Simulation summary

Within BEEF-vdW on rescaled rev-vdW-DF2 geometries, Pt in place of one Si atom in the top plane of the Si/Ti-terminated C54-TiSi2(131) surface (axes a < b < c) (remark: the same calculation in rev-vdW-DF2 missed its lab check on pure metals) is found to have a substitution energy (Pt taken from solid Pt, Si returned to solid Si) of -0.11 eV and a segregation energy (from the like site 4.6 Å deep, negative if this site is favored) of -0.99 eV. a substitutional P atom in the top layer of Ir(100) (P relaxes off the site) was studied in r²SCAN+rVV10 on rescaled rev-vdW-DF2 geometries (remark: the same calculation in rev-vdW-DF2 missed its lab check on pure metals; the real surface reconstructs, unlike this one), where its substitution energy (P taken from gaseous PH3 minus 3/2 H2, Ir returned to solid Ir) equals -2.13 eV and its segregation energy (from the like site 3.8 Å deep, negative if this site is favored) equals -3.49 eV. As in place of one Si atom 2.3 Å below the Mo/Si-terminated tetragonal MoSi2(110) surface was studied in rev-vdW-DF2 (remark: this method missed its lab check on pure metals), where its substitution energy (As taken from gaseous AsH3 minus 3/2 H2, Si returned to solid Si) equals -0.11 eV and its segregation energy (from the like site 4.5 Å deep, negative if this site is favored) equals -0.04 eV. Within rev-vdW-DF2, one aluminum atom incorporated on the nickel sublattice of NiSi at 1.7 Å below the Ni/Si-terminated (111) face (axes b < a < c) (remark: this method missed its lab check on pure metals; metastable, as a structure with a displaced host atom lies lower) is found to have a substitution energy (Al taken from solid Al, Ni returned to ferromagnetic solid Ni) of 1.48 eV and a segregation energy (from the like site 4.0 Å deep, negative if this site is favored) of -0.41 eV. Within rev-vdW-DF2, the CoSi(100) slab with one Ni atom substituted at the Si site 3.0 Å below its Co/Si-terminated surface (remark: this method missed its lab check on pure metals; the clean slab may be magnetic) is found to have a substitution energy (Ni taken from ferromagnetic solid Ni, Si returned to solid Si) of 1.58 eV. Within rev-vdW-DF2, a substitutional Si atom in the top layer of Mo(100) (remark: this method missed its lab check on pure metals) is found to have a substitution energy (Si taken from solid Si, Mo returned to solid Mo) of -1.65 eV and a segregation energy (from the like site 4.6 Å deep, negative if this site is favored) of -1.58 eV. Within rev-vdW-DF2, a single zinc solute atom on a substitutional site 2.1 Å below the (0001) surface of ruthenium (remark: this method missed its lab check on pure metals) is found to have a substitution energy (Zn taken from solid Zn, Ru returned to solid Ru) of 0.49 eV and a segregation energy (from the like site 4.2 Å deep, negative if this site is favored) of 0.00 eV. Within rev-vdW-DF2, a single aluminum solute atom on a substitutional site 1.2 Å below the (110) surface of rhodium (remark: this method missed its lab check on pure metals) is found to have a substitution energy (Al taken from solid Al, Rh returned to solid Rh) of -2.09 eV.